| crystal | system | functional | remark | Hf 4f7/2 core-level shift with respect to the substrate line [eV] |
|---|---|---|---|---|
| hydroxyl-covered monoclinic HfO2(-111) with OH densities of 2.3 nm⁻² (terminal) and 2.3 nm⁻² (bridging) | surface Hf atom (bonded to 6 O, and to N of the adsorbate; 1.5 Å below the adsorbate-free surface's top heavy atom; one of 2 alike) beside the adsorbed product of the step O-H* + Ta(NtBu)(NEt2)3 → O-Ta(NtBu)(NEt2)2* + HNEt2, θ = 0.76 nm⁻² | HSE06 ΔSCF on r2SCAN+rVV10 geometries | its lab check passed, but had no case like this; the product may have lower forms; less sure for a transition metal in a compound | -0.12 |